{"formula": "trigonal Zr2Pt2SSe7", "sg": "P3m1, no. 156", "case": "P_Se (site 3 of 7), site fraction 1/21", "xc": "rVV10", "energy of substitution [eV]": 1.4}